Task: estimate the PBEsol result for rhombohedral CsRb2Au3As2 (R-3m, No. 166).
Answer: volume 29.7 Å3/atom